DFT-r2SCAN gives vanadium antimonide (V3Sb4) (No. 12) a bulk modulus K of 79 GPa. DFT-r2SCAN gives the (111) facet of Fe2CrAl intermetallic (No. 225) a specific surface energy of 2.7 J/m². DFT-r2SCAN predicts that the (310) facet of Ta3In intermetallic (No. 223) has a specific surface energy of 2.2 J/m². r2SCAN+rVV10 predicts that Sr2MgTeO6 (No. 87) has an E_form of -2.6 eV/atom.